1. pristine Cu(111) compared to a-HfO2 with a surface OH density of 6.7 per nm², initial uptake of methoxo(methyl)bis(methylcyclopentadienyl)hafnium after the inhibitor acetylacetone (enol) (100 Pa; a full layer wherever it stays), precursor at 10 Pa: transition-state theory on rev-vdW-DF2//r2SCAN+rVV10 (no better than guessing on published processes) (remark: this method missed its lab check on sticking probabilities; first steps on ideal surfaces, not a film's selectivity; one patch of a glass that a learned potential made; the limits are for a further step that takes 1 s or no time; this approach missed its lab check on selectivity; uptake on Cu(111) may be too low; uptake on HfO2 is rough) lower limit of log10 r_uptake(Cu(111)) − log10 r_uptake(HfO2) at 150 °C 15.2, lower limit of log10 r_uptake(Cu(111)) − log10 r_uptake(HfO2) at 250 °C 12.4, upper limit of log10(R_Cu(111)/R_HfO2) for uptake at 150 °C 30.5, upper limit of log10(R_Cu(111)/R_HfO2) for uptake at 250 °C 24.9